| Compound | Case | Theory | Remark | Oxygen-17 quadrupolar coupling C_Q [MHz] |
|---|---|---|---|---|
| amorphous InGaZnO4 of low density (5.24 g/cm³) | O atom (bonded to 2 In, 1 Ga and 1 Zn; to 1 In, 1 Ga and 1 Zn without the defect; 3.97 Å from the defect) at an O vacancy (charge 0; the missing O was bonded to 2 In and 2 Zn; nearest metals In at 2.1 Å, In at 2.1 Å, Zn at 2.5 Å, Zn at 2.6 Å and Ga at 3.7 Å) | HSE06 on r2SCAN geometries | such values missed their lab check; a learned potential made the glass; includes a lasting rearrangement of the glass | 2.26 |